Computed values

WC run on Sn3Pb3STe5 in No. 47 (remark: doubtful: it includes the strain energy of another functional's geometry) finished: formation energy from the elements = -0.4 eV/atom
r2SCAN+D3(BJ) run on GaB5N4P2 in No. 38 finished: formation energy from the elements = -0.1 eV/atom
PBE+D3(BJ) run on HgPbSe2 in P4/mmm (remark: doubtful: it includes the strain energy of another functional's geometry) finished: formation energy from the elements = -0.3 eV/atom
SevenNet-0 (machine-learned potential) run on HfPb4O6 in No. 167 finished: formation energy from the elements = -1.6 eV/atom
WC run on TiBi2ZnO6 in No. 99 (remark: doubtful: it includes the strain energy of another functional's geometry) finished: formation energy from the elements = -1.8 eV/atom
r²SCAN run on zircon-type YAsO4 in No. 141 (remark: doubtful: it includes the strain energy of another functional's geometry) finished: formation energy from the elements = -2.7 eV/atom
PBE run on Ni2SrAs2 in No. 139 finished: formation energy from the elements = -0.7 eV/atom
MS2 run on InB4Sb5 in No. 8 (remark: doubtful: it includes the strain energy of another functional's geometry) finished: formation energy from the elements = 0.4 eV/atom